Calculated properties

Compound	Space group	Theory	Optical reflectivity R at 450 nm [%]	Optical reflectivity R at 550 nm [%]	Optical reflectivity R at 633 nm [%]	Optical reflectivity R at 650 nm [%]
ordered La2ZnGa0.5Al0.5	#166	r2SCAN	63	61	59	59